Computed values

Calculations on tetraisopropoxohafnium adsorbed on a full inhibitor layer of (dimethylamino)trimethylsilane (bound by SiMe3(NMe2) + H* → SiC3H9* + C2H7N; 2.5 per nm²) on amorphous HfO2 with 6.7 OH per nm² (1.19 nm² cell) with transition-state theory on r²SCAN+rVV10 (remark: not checked against measurements; crowded by its periodic images; one patch of a glass that a learned potential made; with estimated vibrations) yield an Arrhenius E_des for intact molecular desorption at 250 °C of 0.94 eV, a log10 of the pre-exponential factor for molecular desorption in s⁻¹ at 250 °C of 19.9, a decadic logarithm of the molecular desorption rate constant in s⁻¹ at 150 °C of 8.6, a decadic logarithm of the molecular desorption rate constant in s⁻¹ at 250 °C of 10.8 and a decadic logarithm of the molecular desorption rate constant in s⁻¹ at 350 °C of 12.2.
Calculations on tetrakis(ethylmethylamido)hafnium adsorbed on TiN(111) with NH adsorbed at full coverage in the would-be N positions of the next layer (1.47 nm² cell) with transition-state theory on r²SCAN+rVV10 (remark: not checked against measurements) yield an Arrhenius E_des for intact molecular desorption at 250 °C of 0.91 eV, a log10 of the pre-exponential factor for molecular desorption in s⁻¹ at 250 °C of 19.8, a decadic logarithm of the molecular desorption rate constant in s⁻¹ at 150 °C of 8.9, a decadic logarithm of the molecular desorption rate constant in s⁻¹ at 250 °C of 11.0 and a decadic logarithm of the molecular desorption rate constant in s⁻¹ at 350 °C of 12.4.
With transition-state theory on optB88-vdW//r²SCAN+rVV10, we obtain for bis(ethylcyclopentadienyl)ruthenium adsorbed on a full inhibitor layer of butanethiol (bound by BuSH → C4H9S* + H*; 0.7 per nm²) on dried a-SiO2 with strained, exposed Si sites and 1.4 free OH/nm² (1.45 nm² cell) (remark: not checked against measurements; one patch of a glass that a learned potential made; the slab has a lower form; with estimated vibrations) an Arrhenius E_des for intact molecular desorption at 250 °C of 1.02 eV, a decadic logarithm of the molecular desorption rate constant in s⁻¹ at 150 °C of 6.0, a decadic logarithm of the molecular desorption rate constant in s⁻¹ at 250 °C of 8.4 and a decadic logarithm of the molecular desorption rate constant in s⁻¹ at 350 °C of 9.9.
Calculations on bis(ethylcyclopentadienyl)ruthenium adsorbed on clean Ru(10-10) (0.92 nm² cell) with transition-state theory on optB88-vdW//r²SCAN+rVV10 (remark: not checked against measurements; crowded by its periodic images; its electronic state is in doubt; r2SCAN+rVV10's magnetism here may be an artefact; the adsorbed molecule has a nearly broken bond) yield an Arrhenius E_des for intact molecular desorption at 250 °C of 3.57 eV, a decadic logarithm of the molecular desorption rate constant in s⁻¹ at 150 °C of -24.8, a decadic logarithm of the molecular desorption rate constant in s⁻¹ at 250 °C of -16.6, a decadic logarithm of the molecular desorption rate constant in s⁻¹ at 350 °C of -11.1 and a decadic logarithm of the molecular desorption rate constant in s⁻¹ at 450 °C of -7.2.